Computed values

Formula & Space group & Case & Functional & Remark & Result & expt. \\
\hline
Cu$_{4}$S$_{3}$Se$_{5}$Si$_{2}$Zn$_{2}$ & P1 & - & HSE06 & - & density 4.768 g/cm³; mean distance to the nearest neighbour 2.255 Å; lattice constant a 6.329 Å; lattice constant b 6.728 Å; lattice constant c 7.624 Å; mean distance from S to its 4 nearest neighbours 2.285 Å & - \\
Na$_{2}$Rb$_{2}$SeTe & P4mm & - & r²SCAN & doubtful & hole mass (harmonic mean over directions) 1.160 m_e & - \\
Ti3NiCu8 & P-3m1 & - & r²SCAN & - & density 7.793 g/cm³; mean distance to the nearest neighbour 2.548 Å; lattice constant a 5.201 Å; lattice constant c 6.463 Å; mean distance from the Ti site to its 12 nearest neighbours 2.639 Å & - \\
AlGaSe$_{3}$ & Cc & - & B1WC & - & theoretical band gap 2.28 eV & - \\
B1 AlN & - & -1.5% (111) biaxial strain & PBEsol on HSE06 bands with spin–orbit coupling & - & electron mobility at 300 K (mean over directions) 579.1 cm²/(V s); electron mobility at 300 K (in the strained plane, on average) 453.2 cm²/(V s); electron mobility at 300 K (normal to the strained plane) 831.1 cm²/(V s); hole mobility at 300 K (mean over directions) 111.3 cm²/(V s); hole mobility at 300 K (in the strained plane, on average) 146.2 cm²/(V s); hole mobility at 300 K (normal to the strained plane) 41.59 cm²/(V s) & unstrained AlN (P63mc): electron mobility 426 cm²/(V s); unstrained AlN (wurtzite, P63mc): hole mobility 14 cm²/(V s) (highest value) \\
Cs2NaIrCl6 & Fm-3m & - & PBEsol & - & hole mass (harmonic mean over directions) 2.563 m_e; shear modulus (Hill average) 12.78 GPa; Young's modulus (Hill average) 32.47 GPa; elastic constant C11 43.61 GPa; elastic constant C12 13.57 GPa; elastic constant C44 11.47 GPa & - \\
Hg$_{3}$Pb$_{3}$S$_{4}$Se$_{2}$ & P3m1 & - & r²SCAN & - & density 6.590 g/cm³; mean distance to the nearest neighbour 2.683 Å; lattice constant a 4.312 Å; lattice constant c 23.62 Å; mean distance from the Pb site to its 4 nearest neighbours 2.873 Å & - \\
Br$_{4}$Cs$_{2}$I$_{2}$Te & I4/mmm & - & LDA & - & formation energy -1.35 eV/atom & - \\
Cl$_{5}$FNa$_{2}$Sn & Cm & - & SevenNet-0 (machine-learned potential) & - & highest zone-centre vibration of the computed cell 389.7 cm⁻¹ & - \\
BaCoP$_{2}$Pt & I-4m2 & - & vdW-DF2 & - & density of states within about 0.2 eV of the Fermi level 0.707 states/eV per atom; spin polarisation near the Fermi level 9.50 %; largest spin moment on one atom 1.346 μB & - \\
BaSc$_{2}$Y & P4/mmm & - & MACE-MPA-0 (machine-learned potential) & without LO-TO splitting & highest zone-center phonon 158 cm-1 & - \\
AlGaNP & P3m1 & - & HISS & - & theoretical smallest direct gap 0.562 eV & - \\
CaGa$_{3}$Ir & I4mm & - & PBEsol & - & resistivity times mean free path, ρλ (in the basal plane) 10.52 10⁻¹⁶ Ω m²; resistivity times mean free path, ρλ (along c) 13.43 10⁻¹⁶ Ω m²; Poisson's ratio (Hill average) 0.361; longitudinal speed of sound in a polycrystal 3.822 km/s; transverse speed of sound in a polycrystal 1.782 km/s; elastic Debye temperature 224.0 K & - \\
BeHgS$_{4}$Zn$_{2}$ & R3m & - & LDA & - & electron effective mass 0.16 m_e & - \\
MgN$_{2}$Zr & R-3m & -1% (0001) biaxial strain & r²SCAN & - & strain normal to the (0001) plane 0.373 % & - \\
AlBa$_{2}$NbO$_{6}$ & Fm-3m & -1.2% [111] uniaxial strain & r²SCAN & - & energy relative to the unstrained cell 1.892 meV/atom; uniaxial stress, positive in tension -4.004 GPa & - \\